Calculated properties

cubic strontium hexafluorosilicate [Fm-3m]
functional: HSE06+BSE
electron–hole binding energy of the lowest direct excitonic state: 2.149 eV
index of refraction n at a wavelength of 589 nm accounting for electron-hole attraction: 1.388

tetragonal Ni3Sn [I4/mmm], -3% biaxial strain in the (110) plane
functional: DFT (PBEsol)
frequency of the lowest Γ-point optical mode (negative values denote imaginary frequencies): 169.1 cm-1

cubic TiIn6 [Fm-3m]
functional: HSE06 hybrid DFT
atomic volume: 23.9 A^3/atom

orthorhombic TiAuZnGa [Pmmm]
functional: r2SCAN meta-GGA
a-axis length: 3.894 angstrom
b: 3.910 angstrom
c lattice constant: 4.106 angstrom
density: 10.09 g cm⁻³
mean nearest-neighbour distance: 2.759 angstrom

orthorhombic Pt5Au [Cmmm]
functional: DFT (PBEsol)
DOS near E_F (about ±0.2 eV): 1.396 states/eV per atom

orthorhombic BiGaO3 [Pmc21]
functional: SevenNet-l3i5+D3(BJ) (machine-learned potential)
heat of formation: -1.60 eV/atom

trigonal SrPbCu2P2 [P-3m1]
functional: BEEF-vdW
heat of formation: -0.43 eV/atom

orthorhombic NbZr2C [Cmcm], +2% biaxial strain in the (010) plane
functional: DFT (PBEsol)
DOS near E_F (about ±0.2 eV): 0.932 states/eV per atom
strain energy E_s: 12.08 meV/atom
direction-averaged in-plane stress σ_ip (positive for tension): 5.570 GPa

monoclinic Mg2Zr3O8 [C2/m]
functional: r2SCAN+D3(BJ)-ATM
mean clamped-ion dielectric constant: 3.766
directionally averaged long-wavelength refractive index: 1.941

tetragonal ZrPt2Ni [P4/mmm]
functional: HSE06 hybrid DFT
B_0: 224 GPa

tetragonal LiCa2NS [P4/mmm]
functional: PET-OMat-S (machine-learned potential)
B_0: 63 GPa

tetragonal KAgC2 [P4/mmm]
functional: DFT-LDA
atomic volume: 22.1 A^3/atom